Simulation summary

SevenNet-0 (machine-learned potential) predicts that the (100) surface of HfGe2BiO8 (I-4m2) (6.8 Å film) has a surface formation energy of 0.53 J m-2. BEEF-vdW predicts that a Cs<sub>i</sub><sup>×</sup> center in orthorhombic BiAuCs<sub>2</sub> (Cmcm) (relative to the pure elements, supercell of 32 atoms) (remark: doubtful: it includes the strain energy of another functional's geometry) has an E<sub>f</sub> of 1.47 eV.